First-principles data

Q: What does rev-vdW-DF2 give for Ir in place of one Ti atom 1.8 Å below the Si-terminated C54-TiSi2(111) surface (axes a < b < c) (remark: the clean surface is partly reconstructed)?
A: The z(Ir) − z(top atoms of clean surface) is -2.19 Å, the Ir displacement from the ideal lattice site is 0.44 Å, the Ir–Si nearest-neighbour distance is 2.42 Å, the Bader net atomic charge Q(Ir) is -1.34 e and the maximal displacement magnitude among host atoms is 0.37 Å.

Task: estimate the rev-vdW-DF2 result for a single Ir-for-Cu substitution 1.0 Å under the terminating Al plane of θ-CuAl₂(001).
Answer: z(Ir) − z(top atoms of clean surface) -0.95 Å, Ir displacement from the ideal lattice site 0.03 Å, Ir–Al nearest-neighbour distance 2.50 Å, Ir–Cu nearest-neighbour distance 2.56 Å, Bader net atomic charge Q(Ir) -3.98 e and maximal displacement magnitude among host atoms 0.14 Å